Computed values

## (10-10)-oriented MgAl surface [R-3m], 3.5 Å film
MACE-MPA-0 (machine-learned potential) results
E_surf: 0.8 J m-2